{"compound": "Li4SrP2", "space_group": "R-3m", "system": "electrons", "method": "HSE06+SOC", "Seebeck coefficient α for a doping density of 1e+18/cm³ at 300 K [μV K⁻¹]": -519, "Seebeck coefficient α for a doping density of 1e+19/cm³ at 300 K [μV K⁻¹]": -323, "Seebeck coefficient α for a doping density of 1e+20/cm³ at 300 K [μV K⁻¹]": -144, "Seebeck coefficient α for a doping density of 1e+21/cm³ at 300 K [μV K⁻¹]": -42}
{"compound": "cooperite (platinum(II) sulfide)", "system": "electrons", "method": "HSE06+SOC", "Seebeck coefficient α for a doping density of 1e+18/cm³ at 300 K [μV K⁻¹]": -488, "Seebeck coefficient α for a doping density of 1e+19/cm³ at 300 K [μV K⁻¹]": -293, "Seebeck coefficient α for a doping density of 1e+20/cm³ at 300 K [μV K⁻¹]": -122, "Seebeck coefficient α for a doping density of 1e+21/cm³ at 300 K [μV K⁻¹]": -44}